Simulation summary

1. Zn2CuIrSc4 [R-3m, No. 166], Zr-for-Sc substitution (ZrSc) (next to 1 Cu, 3 Ir and 4 Zn), 1 of 16 replaced: optB88-vdW (remark: doubtful: the average over energy may be far from the value at the Fermi level itself, and can even change the other way) DOS within ~0.4 eV of EF 0.681 states/eV per atom